F-decorated (10-11)[1-210] symmetric tilt grain boundary in hcp Ru, substituting for Ru, 1.52 solute atoms per nm²
functional: r²SCAN
shortest F-Ru contact: 2.15 Å
q_Bader(F solute): -0.71 e
normal expansion relative to the clean grain boundary: 0.00 Å